Task: estimate the r2SCAN meta-GGA result for Al incorporated on the Zr sublattice next to N incorporated on the O sublattice in ordered Hf₀.₅Zr₀.₅O₂ (Pc, monoclinic) (polar orthorhombic phase, Hf and Zr in alternate (001) planes, charge +3, at a 3-fold site of O, C1 symmetry, atom: the defect's N, with 2 O and 1 Al as neighbours).
Answer: on-site force constant along the stiffest axis (all other atoms fixed) 45.2 eV/Å², on-site force constant along the intermediate principal axis (all other atoms fixed) 28.9 eV/Å² and smallest eigenvalue of the on-site force-constant matrix with all other atoms held fixed 8.89 eV/Å²

Task: estimate the r2SCAN meta-GGA result for S incorporated on the C sublattice next to Ti incorporated on the Si sublattice in 4H-SiC (P6₃mc, hexagonal) (4H polytype, charge +2, C3v symmetry, atom: the defect's S, with 3 Si and 1 Ti as neighbours).
Answer: on-site force constant along the stiffest axis (all other atoms fixed) 19.1 eV/Å², on-site force constant along the intermediate principal axis (all other atoms fixed) 18.8 eV/Å² and smallest eigenvalue of the on-site force-constant matrix with all other atoms held fixed 16.1 eV/Å²